DFT results

With r²SCAN+rVV10, we obtain for Ba2MgP2 in Ibam a c-axis hole effective mass of 0.33 m_e, a mh* along b of 0.41 m_e and a hole eff. mass (a direction) of 1.1 m_e.